DFT results

We ran r2SCAN+rVV10 on the (11-1) face of sodium silicide [#15] and found that its surface energy per unit area is 0.41 J m⁻².

We ran r2SCAN meta-GGA on the (01-15) face of Na-Sr-Ag compound Na2Sr2Ag15 [#166] and found that its surface energy per unit area is 0.81 J m⁻².

When the (11-20) face of Y-Pt-In compound YPt2In [#194] is calculated with r2SCAN meta-GGA, the surface energy per unit area is 1.31 J m⁻².

When the (001) surface of GaAlSb2 [P-4m2] is calculated with r2SCAN meta-GGA, the surface energy per unit area is 0.72 J m⁻².

When the (01-12) face of Ta-Ni compound Ta6Ni7 [#166] is calculated with r2SCAN+rVV10, the surface energy per unit area is 3.22 J m⁻².

We ran r2SCAN+rVV10 on the (102) face of Zn2GeSe4 [#82] and found that its surface energy per unit area is 0.68 J m⁻².

We ran r2SCAN+rVV10 on the (100) face of aluminum oxyfluoride [#62] and found that its surface energy per unit area is 0.64 J m⁻².

We ran r2SCAN meta-GGA on the (021) face of VNi2P3 (vanadium nickel phosphide) [#62] (treated as non-magnetic) and found that its surface energy per unit area is 1.10 J m⁻².

We ran r2SCAN meta-GGA on the (011) face of RhPdB (rhodium palladium boride) [#43] and found that its surface energy per unit area is 2.01 J m⁻².

We ran r2SCAN meta-GGA on the (101) face of Rh4GeAs3 [#6] and found that its surface energy per unit area is 1.21 J m⁻².

When the (111) surface of Sc3AgS [Pnma] is calculated with r2SCAN meta-GGA, the surface energy per unit area is 1.24 J m⁻².

We ran r2SCAN+U on the (02-21) surface of Na4Cu3FeO8 [R-3m] (remark: may be polar) and found that its surface energy per unit area is 0.92 J m⁻².

We ran r2SCAN meta-GGA on the (012) face of Sr5Ti5O13 (strontium titanium oxide) [#2] and found that its surface energy per unit area is 1.05 J m⁻².

We ran r2SCAN+rVV10 on the (211) face of La2InGe2 (lanthanum indium germanide) [#127] and found that its surface energy per unit area is 1.01 J m⁻².

We ran r2SCAN meta-GGA on the (331) surface of KPt2 [Fd-3m] and found that its surface energy per unit area is 1.01 J m⁻².

When the (010) face of Ba2CaUO6 (barium calcium uranium oxide) [#14] is calculated with r2SCAN meta-GGA, the surface energy per unit area is 1.01 J m⁻².

We ran r2SCAN meta-GGA on the (112) face of chalcopyrite BeSnAs2 (remark: may be polar) and found that its surface energy per unit area is 0.88 J m⁻².

When the (320) face of Cu2ZnSnTe2Se2 [#1] is calculated with r2SCAN+rVV10 (remark: may be polar), the surface energy per unit area is 0.55 J m⁻².

When the (01-1) face of NaNdBr4 (sodium neodymium bromide) [#2] is calculated with r2SCAN meta-GGA, the surface energy per unit area is 0.15 J m⁻².

We ran r2SCAN+rVV10 on the (110) surface of monoclinic BaBiO3 [C2/m] and found that its surface energy per unit area is 0.84 J m⁻².

We ran r2SCAN+rVV10 on the (001) face of vanadium monotelluride [#129] and found that its surface energy per unit area is 0.18 J m⁻².

When the (20-21) face of Mn-Cu-In compound MnCu4In [#186] is calculated with r2SCAN meta-GGA, the surface energy per unit area is 1.49 J m⁻².

We ran r2SCAN meta-GGA on the (10-1) face of Ba3O2Cl [#12] and found that its surface energy per unit area is 0.29 J m⁻².

We ran r2SCAN+rVV10 on the (100) face of TlSeS [#5] (remark: perhaps lowered by a distortion) and found that its surface energy per unit area is 0.32 J m⁻².

When the (10-13) face of thallium(I) selenide [#164] is calculated with r2SCAN meta-GGA (remark: perhaps lowered by a distortion), the surface energy per unit area is 0.15 J m⁻².

When the (114) surface of Hg3BeS4 [I-42m] is calculated with r2SCAN+rVV10, the surface energy per unit area is 0.51 J m⁻².

We ran r2SCAN meta-GGA on the (221) face of Ba-Zn compound BaZn [#221] (remark: perhaps lowered by a distortion) and found that its surface energy per unit area is 0.48 J m⁻².

We ran r2SCAN meta-GGA on the (130) face of Ir2InB2 (iridium indium boride) [#65] (remark: perhaps lowered by a distortion) and found that its surface energy per unit area is 0.04 J m⁻².

We ran r2SCAN meta-GGA on the (111) face of B2 ScAg [#221] and found that its surface energy per unit area is 1.35 J m⁻².

When the (1-12) face of Hf3SnO8 (hafnium tin oxide) [#2] is calculated with r2SCAN meta-GGA, the surface energy per unit area is 1.32 J m⁻².

We ran r2SCAN meta-GGA on the (01-12) face of SrAl2As2O7 [#155] and found that its surface energy per unit area is 0.96 J m⁻².

When the (100) surface of Sr5Bi2Sb2 [Cmce] is calculated with r2SCAN meta-GGA, the surface energy per unit area is 0.55 J m⁻².